Relaxed structures from a DFT study of a Si vacancy near the interface of HfO2/SiO2 on Si(110)

They can include metastable forms and reference structures, such as a clean host or a free molecule. Learned potentials proposed many of the starting structures, and made any amorphous part.

A periodic cell (H8Hf68O260Si243, charge -1, net moment 1 μB), relaxed in HSE06:
579
Lattice="10.8885 11.549 0 -10.8885 11.549 0 -0.6497 0.8591 35.8661" pbc="T T T"
Si 2.375 5.895 0.213
Si -2.909 6.068 0.232
Si 2.401 17.428 0.204
Si -4.222 8.037 0.273
Si 1.164 7.955 0.33
Si 6.707 8.011 0.304
Si -8.345 9.893 0.282
Si 2.543 9.903 0.262
Si 6.766 15.551 0.347
Si -2.878 17.585 0.333
Si 1.173 19.483 0.345
Si -3.041 10.102 0.392
Si 7.906 10.076 0.376
Si -4.157 15.559 0.41
Si 6.515 11.976 0.549
Si 8.119 13.644 0.547
Si -8.338 13.746 0.541
Si 2.59 13.71 0.488
Si 1.08 4.001 0.632
Si -9.655 11.809 0.601
Si 1.219 11.808 0.575
Si -4.449 12.01 0.596
Si -2.806 13.649 0.566
Si 1.114 15.517 0.574
Si 3.883 5.998 2.126
Si 3.939 17.539 2.103
Si -1.587 6.038 2.199
Si -5.583 7.943 2.215
Si 5.286 7.935 2.216
Si 3.912 9.856 2.223
Si -0.183 7.966 2.279
Si -7.008 9.842 2.263
Si -1.573 9.9 2.28
Si 5.377 15.646 2.286
Si -5.591 15.651 2.322
Si -1.55 17.563 2.309
Si -0.167 19.502 2.309
Si -1.554 21.442 2.3
Si 5.215 11.802 2.432
Si 3.947 13.761 2.386
Si -0.125 0.222 2.49
Si -1.461 2.149 2.469
Si -0.246 4.137 2.519
Si -0.129 11.761 2.467
Si -5.801 11.856 2.472
Si -1.46 13.685 2.451
Si -7.107 13.838 2.527
Si -0.195 15.638 2.474
Si 2.508 6.032 4.142
Si 2.6 17.572 4.128
Si -2.821 6.003 4.177
Si -4.236 7.897 4.171
Si 6.609 7.914 4.184
Si 1.212 7.992 4.182
Si -2.907 9.84 4.215
Si 7.992 9.828 4.237
Si -8.331 9.854 4.23
Si 2.593 9.867 4.184
Si 6.712 15.628 4.226
Si -2.893 17.563 4.232
Si 1.195 19.481 4.229
Si -4.273 11.765 4.256
Si 1.258 11.785 4.307
Si 6.683 11.784 4.276
Si -2.921 13.693 4.28
Si 2.556 13.75 4.274
Si -4.249 15.644 4.251
Si 1.216 15.674 4.323
Si -9.672 11.802 4.368
Si 8.072 13.702 4.375
Si -8.583 13.911 4.446
Si 0.819 4.398 4.587
Si -1.148 5.771 5.851
Si 3.869 5.984 6.099
Si -5.571 7.885 6.095
Si -0.121 7.888 6.098
Si 5.258 7.885 6.107
Si -6.933 9.809 6.137
Si -1.518 9.802 6.126
Si 3.945 9.829 6.122
Si -5.642 11.777 6.149
Si -5.635 15.623 6.147
Si 5.325 15.618 6.125
Si -1.528 17.537 6.15
Si 3.943 17.528 6.092
Si -0.16 11.74 6.156
Si 5.298 11.755 6.157
Si 10.684 11.767 6.206
Si -7.012 13.715 6.19
Si -1.518 13.677 6.184
Si 3.96 13.698 6.153
Si -0.164 15.618 6.227
Si -0.15 19.444 6.161
Si -1.527 21.361 6.164
Si -1.343 2.282 6.277
Si -2.647 5.829 7.84
Si -4.123 7.773 7.937
Si 1.067 3.934 8
Si 2.489 5.863 8.031
Si 1.241 7.872 8.023
Si 6.598 7.871 8.032
Si -2.898 9.786 8.035
Si -9.645 11.714 8.033
Si -4.258 11.735 8.049
Si 1.241 11.732 8.019
Si 6.719 15.572 8.023
Si -2.907 17.518 8.045
Si -8.287 9.799 8.066
Si 2.587 9.802 8.051
Si 7.969 9.783 8.069
Si 6.654 11.739 8.068
Si 8.051 13.638 8.085
Si -8.339 13.675 8.117
Si -2.891 13.666 8.103
Si 2.589 13.672 8.062
Si -4.262 15.587 8.06
Si 1.225 15.59 8.137
Si 2.6 17.5 8.057
Si 1.244 19.433 8.059
Si -1.416 5.938 9.837
Si -5.54 7.82 9.876
Si 5.221 7.845 9.938
Si -0.123 7.889 9.93
Si -1.517 9.794 9.945
Si -0.18 11.715 9.853
Si -1.469 17.53 9.899
Si -0.178 23.252 9.866
Si -1.472 2.098 10.016
Si -0.113 4.017 10.038
Si 3.871 5.888 9.989
Si -6.913 9.766 9.99
Si 3.914 9.805 10.015
Si -5.606 11.726 9.968
Si 5.277 11.729 9.967
Si -6.99 13.653 10.034
Si -1.475 13.657 10.004
Si 3.926 13.677 9.997
Si -5.594 15.555 10
Si 5.358 15.565 9.962
Si 3.957 17.458 10.006
Si -0.127 19.446 9.962
Si -1.528 21.342 9.969
Si -0.152 15.607 10.062
Si -2.765 5.964 11.722
Si -4.147 7.844 11.747
Si -9.738 11.688 11.738
Si 1.14 11.72 11.732
Si 1.247 7.84 11.85
Si 6.69 7.849 11.762
Si -4.201 11.74 11.834
Si 6.674 11.744 11.843
Si 2.396 13.705 11.827
Si 6.879 15.547 11.778
Si -4.034 15.554 11.788
Si -2.802 17.528 11.783
Si -8.326 9.798 11.93
Si -2.832 9.799 11.908
Si 2.519 9.818 11.945
Si 8.028 9.793 11.918
Si -8.506 13.683 11.861
Si 1.264 19.387 11.863
Si 2.542 5.906 11.969
Si -2.779 13.589 11.962
Si 8.117 13.576 11.969
Si 2.576 17.468 11.962
Si 1.04 4.03 12.115
Si 1.053 15.601 12.108
Si -5.507 15.63 13.519
Si 5.399 15.632 13.506
Si -5.473 7.982 13.646
Si -5.715 11.955 13.586
Si 5.157 11.955 13.591
Si -7.035 13.863 13.599
Si 3.859 13.877 13.579
Si -1.591 5.958 13.74
Si 5.38 7.983 13.665
Si -6.767 9.891 13.716
Si 4.092 9.898 13.718
Si -0.123 11.696 13.675
Si -0.124 23.226 13.677
Si 4.071 5.979 13.779
Si -0.075 7.756 13.756
Si -1.385 9.667 13.81
Si -1.598 17.522 13.778
Si 4.099 17.535 13.774
Si -0.069 19.31 13.763
Si -1.403 21.208 13.813
Si -1.657 1.871 14.088
Si -0.431 3.96 14.123
Si -1.662 13.428 14.087
Si -0.434 15.521 14.123
O -9.66 11.826 14.664
O 1.232 11.853 14.658
H -2.608 6.171 14.81
H -4.993 12.192 14.836
O -4.512 8.318 14.938
H 5.867 12.193 14.85
H -2.575 17.73 14.883
O 6.345 8.323 14.954
O -7.569 14.299 15.133
O 3.315 14.322 15.108
O 0.821 7.772 15.172
O -5.241 15.498 15.19
O 5.657 15.491 15.179
O 0.821 19.332 15.18
O 3.511 5.45 15.274
O -2.127 9.33 15.255
O -7.023 9.672 15.345
O 3.84 9.683 15.348
O 3.537 17.014 15.27
O -2.138 20.855 15.257
O -2.63 13.008 15.387
O 8.266 13 15.391
O 0.234 4.21 15.646
O 0.238 15.763 15.643
Si -6.765 15.565 15.831
Si 4.133 15.571 15.819
Si -3.6 9.215 15.912
Si 7.276 9.211 15.916
O -4.026 10.773 16.116
O 6.864 10.773 16.113
Si -9.634 11.508 16.23
Si 1.252 11.514 16.221
O 0.43 10.13 16.354
O 0.425 21.679 16.389
Si 0.914 8.599 16.544
Si -3.259 12.123 16.613
Si 7.634 12.119 16.615
Si 0.918 20.149 16.556
Si -7.442 9.877 16.866
Si 3.434 9.882 16.872
O -8.186 11.316 16.905
O 2.692 11.323 16.915
O -10.364 12.675 17.012
O 0.51 12.668 17.01
Si -0.143 4.48 17.178
O 2.406 8.653 17.17
Si -0.142 16.03 17.176
O 2.417 20.2 17.164
O -1.499 5.36 17.349
O -3.69 8.476 17.333
O 7.192 8.477 17.34
O -1.498 16.91 17.349
O -6.826 15.465 17.424
O 4.066 15.461 17.412
O -4.338 12.959 17.517
O 6.557 12.957 17.519
O -2.09 11.649 17.634
O 8.802 11.64 17.637
O -0.058 8.019 17.67
O -0.042 19.553 17.683
O -0.47 3.144 18.023
O 1.04 5.238 17.985
O -0.471 14.693 18.017
O 1.041 16.784 17.987
O -6.369 9.891 18.08
O 4.513 9.894 18.079
Si 0.487 1.915 18.391
Si 0.484 13.463 18.386
O -3.837 5.879 18.643
O -3.836 17.428 18.645
Si -2.248 5.744 18.702
Si -2.247 17.293 18.702
O -8.949 13.858 19.004
O 1.939 13.857 18.995
Si -4.363 13.35 19.096
Si 6.53 13.348 19.097
O -1.906 7.32 19.152
Hf -4.03 7.935 19.16
Si -0.408 7.994 19.222
O -1.904 18.869 19.153
Hf -4.029 19.484 19.168
Si -0.403 19.537 19.232
O -3.579 14.716 19.338
O 7.312 14.715 19.339
Hf -7.231 15.26 19.332
Hf 3.661 15.257 19.322
Hf -1.76 11.13 19.483
Hf 9.134 11.126 19.486
O -0.094 1.005 19.636
Si 1.24 5.529 19.585
Si -6.662 9.478 19.639
Si 4.229 9.481 19.64
O -0.097 12.557 19.634
Si 1.24 17.07 19.589
O -6.11 7.904 19.665
O 4.78 7.907 19.668
O -5.87 13.602 19.743
O 5.022 13.602 19.74
O 2.825 5.558 19.814
O 2.825 17.101 19.812
O -3.167 9.622 19.867
O 7.726 9.62 19.874
O 0.583 6.973 19.974
O -0.51 9.432 19.959
O -3.615 12.163 19.96
O 7.279 12.163 19.963
O 0.58 18.51 19.987
O -0.505 20.975 19.965
O -1.895 4.984 20.087
O -8.148 9.797 20.127
O 2.742 9.8 20.128
O -1.894 16.532 20.087
O 0.569 4.363 20.474
O 0.569 15.902 20.475
O -5.872 16.333 20.501
O 5.017 16.331 20.496
Hf -3.896 4.553 20.719
O -5.649 10.133 20.71
O 5.244 10.136 20.708
Hf -3.896 16.102 20.718
O -4.19 6.721 21.01
O -4.189 18.27 21.011
Hf -9.272 13.011 21.065
Hf 1.614 13.014 21.06
O -7.882 14.493 21.124
O 3.007 14.494 21.114
Hf 4.492 6.644 21.416
Hf 4.494 18.192 21.415
O -1.851 11.288 21.523
O 9.042 11.285 21.527
Hf -3.973 10.763 21.582
Hf 6.918 10.765 21.586
O -7.711 12.028 21.791
O 3.174 12.032 21.789
Hf -0.794 4.659 21.922
Hf -0.794 16.21 21.921
O 3.092 7.969 22.022
O -10.161 11.199 21.986
O 0.723 11.2 21.982
Hf -6.294 13.649 21.974
Hf 4.593 13.652 21.969
O 3.094 19.515 22.021
O -1.344 7.454 22.101
Hf -8.397 9.996 22.136
Hf 2.486 9.999 22.134
O -4.498 14.611 22.059
O 6.391 14.612 22.061
O -1.344 19.001 22.103
Hf -0.897 9.436 22.226
Hf -0.895 20.983 22.231
O -2.814 5.03 22.517
O -2.815 16.578 22.518
O -3.1 9.213 22.585
O -5.229 12 22.624
O 5.659 12.005 22.62
O -3.099 20.762 22.59
O -1.441 2.881 22.702
O -1.442 14.433 22.7
O 1.016 2.155 22.82
O 3.397 5.581 22.791
Hf -3.156 7.126 22.804
O 1.013 13.707 22.814
O 3.4 17.129 22.79
Hf -3.156 18.675 22.807
O 0.948 8.784 22.936
O 0.952 20.332 22.938
O 0.516 5.554 22.982
O 0.519 17.101 22.983
O -5.283 7.399 23.102
O 5.605 7.4 23.1
Hf -0.75 12.43 23.231
Hf 10.142 12.426 23.236
Hf 1.78 6.98 23.445
Hf 1.783 18.528 23.446
O -7.135 14.442 23.716
O 3.754 14.443 23.712
Hf -3.313 14.455 23.749
O -7.102 10.016 23.76
O 3.78 10.021 23.756
Hf 7.576 14.45 23.751
O -1.097 10.495 23.887
O -2.654 12.53 23.883
O 8.235 12.525 23.883
O -1.093 22.042 23.892
O -4.919 16.237 24.451
O 5.971 16.233 24.455
Hf -6.883 16.389 24.529
Hf 4.007 16.39 24.529
Hf -6.009 8.488 24.625
Hf 4.874 8.492 24.618
O -4.608 10.121 24.634
O 6.274 10.125 24.63
Hf -5.919 11.673 24.577
Hf 4.96 11.676 24.57
O -2.564 6.72 24.749
Hf -8.977 13.844 24.736
Hf 1.905 13.85 24.73
O 3.328 7.114 24.83
O -4.841 13.42 24.796
O 6.051 13.415 24.801
O -2.56 18.266 24.751
O 3.331 18.661 24.83
O -10.688 12.699 25.007
O 0.192 12.706 25.003
O 2.084 4.276 25.267
O -7.756 12.325 25.259
O 3.122 12.331 25.251
O 2.087 15.83 25.268
O 0.685 6.801 25.357
Hf -2.613 10.537 25.407
Hf 8.271 10.537 25.407
O 0.688 18.353 25.36
O -2.947 3.517 25.648
O -2.951 15.071 25.648
Hf -3.747 5.444 26.013
O -5.031 7.085 26.005
O -1.202 9.198 25.988
Hf -3.75 17 26.011
O -5.033 18.64 25.998
O -1.219 20.74 25.99
Hf -1.095 7.324 26.111
Hf -1.094 18.869 26.118
O -1.995 12.02 26.472
O 8.904 12.016 26.468
O -6.383 9.232 26.602
O 4.494 9.231 26.589
O -5.632 11.813 26.641
O 5.233 11.81 26.631
O 3.885 5.418 26.655
Hf -4.464 13.906 26.74
Hf 6.429 13.896 26.745
O 3.889 16.968 26.657
Hf 1.75 5.68 26.803
Hf 1.752 17.233 26.806
O -9.289 13.601 26.886
O 1.592 13.608 26.881
Hf -0.101 12.083 27.049
O -3.529 9.854 27.074
O 7.349 9.873 27.079
Hf -10.984 12.076 27.053
O -6.495 14.122 27.205
O 4.399 14.119 27.206
O -2.306 6.132 27.321
O -2.312 17.684 27.327
O -9.156 10.837 27.382
O 1.725 10.842 27.373
Hf -7.639 12.353 27.414
Hf 3.239 12.357 27.408
O -4.674 15.836 27.404
O 6.225 15.824 27.411
Hf -6.433 7.342 27.47
Hf 4.446 7.342 27.459
O 0.144 4.681 27.575
O 2.434 7.549 27.608
O 0.14 16.238 27.576
O 2.441 19.097 27.615
Hf -5.171 10.208 27.922
Hf 5.697 10.215 27.912
O -0.134 7.424 27.975
O -0.134 18.975 27.984
Hf 1.104 9.047 28.273
Hf 1.112 20.594 28.285
Hf -6.493 15.741 28.439
Hf 4.393 15.741 28.43
O -0.428 1.771 28.477
O 2.457 4.559 28.474
O -0.5 10.478 28.49
O -4.082 13.238 28.526
O 6.824 13.166 28.506
O -0.432 13.322 28.479
O 2.454 16.112 28.476
O -0.497 22.014 28.497
Hf 1.033 3.055 28.706
Hf 1.027 14.611 28.702
O -5.539 8.505 28.946
O 5.326 8.513 28.932
Hf -1.123 5.683 28.981
O -6.602 11.441 29.015
O 4.27 11.443 29.009
Hf -1.133 17.233 28.99
O -5.997 17.622 29.033
O 4.901 17.616 29.037
O -8.264 13.382 29.264
O 2.62 13.391 29.26
O -2.872 11.326 29.63
O -2.637 4.633 29.728
O 8.048 11.299 29.685
O -2.652 16.186 29.739
Si -1.416 10.658 29.826
Si -1.368 22.214 29.861
Si -3.595 12.735 29.966
Si 7.303 12.707 29.967
O 0.189 4.353 30.139
O 1.713 8.96 30.082
O 0.176 15.897 30.139
O 1.734 20.514 30.09
O -1.757 9.181 30.272
O 4.666 14.847 30.326
O -6.241 14.855 30.349
O -1.637 20.753 30.396
O -1.167 6.771 30.629
Hf 5.345 7.244 30.638
Hf -6.798 12.692 30.594
Hf 4.087 12.696 30.588
O -2.566 13.758 30.643
O 8.316 13.754 30.633
O -1.183 18.311 30.643
Hf -5.538 7.224 30.652
O -0.543 11.481 30.901
O -4.873 12.473 30.907
O 6.013 12.456 30.896
O -0.468 23.077 30.877
O -3.682 19.155 31.026
Si -2.729 3.755 31.072
O -3.68 7.546 31.09
Si -2.738 15.308 31.083
Si -2.119 7.928 31.197
Si -2.118 19.476 31.228
O -6.911 8.392 31.386
O 3.966 8.406 31.372
Si 2.374 8.499 31.504
Si 2.386 20.042 31.513
O 0.381 13.868 31.644
O 0.423 2.339 31.658
Si 0.041 3.919 31.714
Si 0.029 15.456 31.713
Si -5.722 15.615 31.743
Si 5.177 15.6 31.726
O 4.811 17.145 31.707
O -6.058 17.166 31.708
O 1.772 7.061 31.937
O -4.124 15.456 31.887
O 6.775 15.468 31.874
O 1.771 18.605 31.931
O -1.513 4.099 32.105
O -7.596 11.79 32.137
O 3.258 11.803 32.118
Si -11.113 12.471 32.148
Si -0.274 12.457 32.146
O -1.52 15.656 32.115
O 1.079 4.685 32.678
O -1.837 8.408 32.713
O 1.983 9.537 32.662
O 1.084 16.218 32.665
O 2.002 21.078 32.676
O 4.423 14.664 32.833
O -1.925 19.867 32.783
O -6.494 14.715 32.868
O -1.644 12.692 32.966
O 9.286 12.685 32.958
Si 2.252 11.053 33.139
O -10.026 11.8 33.112
O 0.824 11.795 33.106
Si 1.258 6.219 33.207
Si -8.608 11.043 33.157
Si 1.267 17.752 33.199
O -0.215 6.639 33.684
O -0.204 18.168 33.683
Si -1.318 7.737 34.067
Si -1.323 19.229 34.117
O 2.235 6.434 34.5
Si -1.961 12.748 34.544
Si 8.975 12.724 34.538
Si 4.357 14.631 34.466
Si -6.55 14.683 34.501
O 2.252 17.974 34.485
O -8.153 10.962 34.719
O 2.724 10.976 34.695
O -2.538 6.989 34.809
O -2.785 11.406 34.94
O 8.178 11.363 34.928
O 2.814 14.643 34.944
O -2.481 18.451 34.928
H 5.172 8.838 34.967
H -5.79 8.906 34.961
O -0.628 8.87 34.99
O -5.872 13.312 35.048
O 5.043 13.271 35.025
O -2.758 14.098 34.971
O 8.179 14.074 34.962
O -8.077 14.707 35.023
O -5.767 16.027 34.978
O 5.119 15.983 34.952
O -0.626 20.383 35.011
O -0.488 1.252 35.251
O -0.532 12.817 35.252
H -0.477 16.202 35.299
H -0.554 4.696 35.389
